Simulation summary

- Lu8Hf3Se18 [Cm]: HSE06 calculated VBM–CBM gap 1.1 eV
- cuspidine-type La4Ga2O9: HSE06 calculated VBM–CBM gap 5.4 eV
- Ca3MgCdO5 [P1]: a search for surface states (r2SCAN) (remark: may differ on a face or cut of like energy) calculated in-gap extent of unoccupied surface states below the bulk CBM 0.31 eV, calculated band gap narrowing due to occupied surface states 0.23 eV, calculated energy range of the band gap covered by surface states 0.54 eV
- Na4Cu6Mg2As4SeS12 [I-42m]: r2SCAN K_0 39 GPa